Computed values

At the DFT (r2SCAN) level, substitutional palladium on the silicon site (Pd_Si) in zircon-type ZrSiO4 (remark: the spin is unsure) shows a number of singly occupied orbitals in the +2 charge state of 0.0, a number of singly occupied orbitals in the +1 charge state of 1, a number of singly occupied orbitals in the 0 charge state of 0.0, a number of singly occupied orbitals in the -1 charge state of 1, a number of singly occupied orbitals in the -2 charge state of 0.0 and a number of singly occupied orbitals in the -3 charge state of 1.
According to DFT (r2SCAN), Bi on Ba's site in rhombohedral BaTiO3 (R3m) has a number of singly occupied orbitals in the +1 charge state of 0.0 and a number of singly occupied orbitals in the 0 charge state of 1.
According to DFT (r2SCAN), substitutional rhodium on the zirconium site (Rh_Zr) in HfZrO4 (HZO) (P2_1, No. 4) (alloy with an ordered atomic arrangement) (remark: the spin is unsure) has a number of singly occupied orbitals in the +3 charge state of 2, a number of singly occupied orbitals in the +2 charge state of 3, a number of singly occupied orbitals in the +1 charge state of 2, a number of singly occupied orbitals in the 0 charge state of 1, a number of singly occupied orbitals in the -1 charge state of 0.0 and a number of singly occupied orbitals in the -2 charge state of 1.
According to r2SCAN+rVV10, substitutional nitrogen on the antimony site (N_Sb) in gallium aluminum antimonide GaAlSb2 (P-4m2, No. 115) (alloy with an ordered atomic arrangement) has a number of singly occupied orbitals in the 0 charge state of 0.0, a number of singly occupied orbitals in the -1 charge state of 1, a number of singly occupied orbitals in the -2 charge state of 0.0 and an on-site magnetic moment of N in the -1 charge state, integrated over the PAW sphere of 0.06 Bohr magnetons.
According to DFT (r2SCAN), substitutional molybdenum on the silicon site (Mo_Si) in Si2CN4 (silicon carbodiimide nitride) (Aea2, No. 41) (remark: the spin is unsure) has a number of singly occupied orbitals in the +2 charge state of 0.0, a number of singly occupied orbitals in the +1 charge state of 1, a number of singly occupied orbitals in the 0 charge state of 2, a number of singly occupied orbitals in the -1 charge state of 3, a number of singly occupied orbitals in the -3 charge state of 1 and an on-site magnetic moment of Mo in the +1 charge state, integrated over the PAW sphere of 0.81 Bohr magnetons.
At the DFT (r2SCAN) level, substitutional carbon on the yttrium site (C_Y) in trigonal yttrium oxyfluoride (remark: the spin is unsure) shows a number of singly occupied orbitals in the -4 charge state of 1 and a number of singly occupied orbitals in the -5 charge state of 0.0.
At the DFT (r2SCAN) level, substitutional nickel on the titanium site (Ni_Ti) in rutile (titanium dioxide) shows a number of singly occupied orbitals in the +2 charge state of 0.0.
According to DFT (r2SCAN), substitutional strontium on the aluminum site (Sr_Al) in zincblende aluminum phosphide has a number of singly occupied orbitals in the +1 charge state of 0.0, a number of singly occupied orbitals in the 0 charge state of 1 and a number of singly occupied orbitals in the -1 charge state of 0.0.
According to DFT (r2SCAN), N on O's site in Dy2O3 (Ia-3) (remark: 4f moments left out) has a number of singly occupied orbitals in the +4 charge state of 1 and an on-site magnetic moment of N in the +4 charge state, integrated over the PAW sphere of 0.49 Bohr magnetons.
At the r2SCAN+rVV10 level, substitutional nickel on the bismuth site (Ni_Bi) in tellurobismuthite (bismuth telluride) shows a number of singly occupied orbitals in the +1 charge state of 0.0, a number of singly occupied orbitals in the 0 charge state of 1, a number of singly occupied orbitals in the -1 charge state of 2, an on-site magnetic moment of Ni in the 0 charge state, integrated over the PAW sphere of 0.80 Bohr magnetons and an on-site magnetic moment of Ni in the -1 charge state, integrated over the PAW sphere of 1.28 Bohr magnetons.
At the DFT (r2SCAN) level, substitutional nitrogen on the oxygen site (N_O) in bixbyite indium oxide (Ia-3, No. 206) (remark: the spin is unsure) shows a number of singly occupied orbitals in the +5 charge state of 0.0.
According to r2SCAN+rVV10, Si on Sb's site in Al4Sb3As (P-43m) (an ordered alloy) has a number of singly occupied orbitals in the 0 charge state of 1, a number of singly occupied orbitals in the -1 charge state of 0.0 and an on-site magnetic moment of Si in the 0 charge state, integrated over the PAW sphere of 0.08 Bohr magnetons.
At the DFT (r2SCAN) level, substitutional molybdenum on the zinc site (Mo_Zn) in Zn4SeS3 (P-43m, No. 215) (alloy with an ordered atomic arrangement) (remark: the spin is unsure) shows a number of singly occupied orbitals in the +2 charge state of 2, a number of singly occupied orbitals in the +1 charge state of 3, a number of singly occupied orbitals in the 0 charge state of 4, a number of singly occupied orbitals in the -1 charge state of 5, an on-site magnetic moment of Mo in the +2 charge state, integrated over the PAW sphere of 1.63 Bohr magnetons and an on-site magnetic moment of Mo in the +1 charge state, integrated over the PAW sphere of 2.34 Bohr magnetons.
At the DFT (r2SCAN) level, manganese at an interstitial site (Mn_i) in B4C (boron carbide) (Cm, No. 8) (remark: a lower state may be missing) shows a number of singly occupied orbitals in the +2 charge state of 5, a number of singly occupied orbitals in the +1 charge state of 4, a number of singly occupied orbitals in the 0 charge state of 3, a number of singly occupied orbitals in the -1 charge state of 2, a number of singly occupied orbitals in the -2 charge state of 1 and an on-site magnetic moment of Mn in the +2 charge state, integrated over the PAW sphere of 3.62 Bohr magnetons.
At the DFT (r2SCAN) level, substitutional palladium on the aluminum site (Pd_Al) in gallium aluminum nitride GaAl7N8 (Cm, No. 8) (ordered compound, not a random alloy, Wyckoff site 2a, 4 × N at d_avg = 1.90 Å) (remark: the spin is unsure) shows a number of singly occupied orbitals in the +2 charge state of 1, a number of singly occupied orbitals in the +1 charge state of 2, a number of singly occupied orbitals in the 0 charge state of 3, a number of singly occupied orbitals in the -1 charge state of 2, a number of singly occupied orbitals in the -2 charge state of 1 and a number of singly occupied orbitals in the -3 charge state of 0.0.